- clean Cu(111) surface, (cyclopentadienyl)tris(dimethylamido)hafnium adsorbed on a full inhibitor layer of benzotriazole (bound by benzotriazole → C6H4N3* + ½ H2; 4.7 per nm²), 10 Pa gas pressure, 1.48 nm² cell: transition-state theory on rev-vdW-DF2//r²SCAN+rVV10 (remark: not checked against measurements; with estimated vibrations) log10 of the equilibrium fractional coverage of the molecular (non-dissociated) precursor state at 250 °C, ignoring its reactions -10.7
- pair of neutral V and Mn atoms in vacuum, lowest potential curve found, separated-atom asymptote set to zero: scalar-relativistic ωB97M-V (remark: not checked against measurements) pair potential V(r) at r = 0.2 Å 10697.7 eV, pair potential V(r) at r = 0.25 Å 6557.3 eV, pair potential V(r) at r = 0.3 Å 4193.6 eV, pair potential V(r) at r = 0.35 Å 2811.5 eV, pair potential V(r) at r = 0.4 Å 1974.5 eV, pair potential V(r) at r = 0.45 Å 1439.9 eV
- diamond cubic Si in Fd-3m, Zn on Si's site next to Zn on Si's site, charge -1, spin 1/2, about C2h symmetry, nucleus: Si with 4 Si at 2.34 to 2.36 Å, 2.34 Å from the atom with the most spin, mean of 4 alike: HSE06 (remark: probably depends on the cell's size) spin-up minus spin-down electron count in the atom's Voronoi cell 0.015 electrons, local p-channel spin population (PAW-sphere projection) 0.006 electrons, N<sub>d</sub>↑ − N<sub>d</sub>↓ in the atom's PAW sphere 0.001 electrons
- gaseous Sb(NMe2)3, name: tris(dimethylamido)antimony: binary-encounter-Bethe (BEB) theory on Hartree-Fock orbitals with an ωB97M-V threshold (remark: not checked against measurements) k<sub>iz</sub> (Maxwellian, T<sub>e</sub> = 2 eV) 1.1e-15 m³/s, k<sub>iz</sub> (Maxwellian, T<sub>e</sub> = 3 eV) 6.8e-15 m³/s, k<sub>iz</sub> (Maxwellian, T<sub>e</sub> = 5 eV) 3.9e-14 m³/s, k<sub>iz</sub> (Maxwellian, T<sub>e</sub> = 10 eV) 1.9e-13 m³/s
- tetragonal (P42/nmc) phase of Hf<sub>0.5</sub>Zr<sub>0.5</sub>O<sub>2</sub> doped with Mg on 3.12% of cation sites, with 1.56% of the O sites vacant for charge compensation, in-plane cell vectors of the polar phase's (111) plane scaled by 0% biaxial strain, own orientation of lowest energy, one special quasi-random Zr<sub>16</sub>Hf<sub>15</sub>MgO<sub>63</sub> cell: r²SCAN+rVV10 ECN(O) 3.3, average length of bonds to O 2.143 angstrom
- single Ru adatom on Co(0001) with 0.25 ML Ir substituted into the top layer: transition-state theory on r²SCAN+rVV10 with RPBE's prefactor (remark: not checked against measurements; the added element's arrangement is assumed) hopping rate per path in the easiest direction at 25 °C 250000 s⁻¹, hopping rate per path in the easiest direction at 100 °C 6e+06 s⁻¹, hopping rate per path in the easiest direction at 250 °C 2.2e+08 s⁻¹, hopping rate per path in the easiest direction at 400 °C 1.6e+09 s⁻¹
- electron-induced dipolar dissociation of gaseous ZrCl<sub>3</sub> into Cl⁻ and ZrCl<sub>2</sub>⁺: r²SCAN-D4//ωB97X-D3(BJ) (remark: not checked against measurements) minimum energy thermochemically required for the reaction at 0 K 8.92 eV
- a-SiO<sub>2</sub> surface at a coverage of 4.1 Si-CH<sub>3</sub> nm⁻², etch step (*O)3Si(CH3) + H2O(g) → (*O)3Si(OH) + CH4(g) (H2O replacing CH3), reaction site: Si, initial bonds to O: 1.61, 1.64 and 1.66 Å, to C: 1.84 Å, bond broken: 1.84 Å, cell area: 1.45 nm²: transition-state theory on HSE06-D3(BJ)//r²SCAN+rVV10 (remark: r2SCAN+rVV10 missed its lab check on barriers; may include the release of crowding strain; one patch of a glass that a learned potential made; one site of one small amorphous model) decadic logarithm of the barrier-crossing frequency per vacant site in s⁻¹ from the gas at 1 Torr and 25 °C -29.2, decadic logarithm of the barrier-crossing frequency per vacant site in s⁻¹ from the gas at 1 Torr and 250 °C -15.8, decadic logarithm of the barrier-crossing frequency per vacant site in s⁻¹ from the gas at 1 Torr and 600 °C -8.5, log10 of the rate constant in s⁻¹ for reaction from the adsorbed state at 25 °C -25.3, log10 of the rate constant in s⁻¹ for reaction from the adsorbed state at 250 °C -9.7, log10 of the rate constant in s⁻¹ for reaction from the adsorbed state at 600 °C -1.5